Simulation summary

We ran DFT-PBEsol on Sn_Zn in zinc-blende ZnSe (F-43m) (charge +2) and found that its distance from Sn to Se (the 4 nearest Se) is 2.57 Å and its stretching force constant between Sn and Se (the 4 nearest Se) is 6.7 eV/Å².